Simulation summary

At the DFT-HSE06 level, C6H18SSi2 (space group C2/c) shows a calculated E_gap of 5.87 eV.
At the DFT-r2SCAN level, Li3DySe3 (space group R-3) shows a cell volume per atom of 22.0 Å³ per atom.
At the DFT-r2SCAN level, KHg(OCN)3 (space group Pnma) shows a mean Bader atomic volume of potassium of 19.7 Å3, a mean Bader atomic volume of mercury of 20.7 Å3, a mean Bader atomic volume of carbon of 6.6 Å3, a mean Bader atomic volume of oxygen of 20.2 Å3 and a mean Bader atomic volume of nitrogen of 18.3 Å3.
At the DFT-r2SCAN level, Y3Sc4Ga4 (space group Immm) shows a closest Ga–Ga contact distance of 2.71 Å, a minimum scandium–gallium bond distance d_min of 2.77 Å and a minimum yttrium–gallium bond distance d_min of 3.15 Å.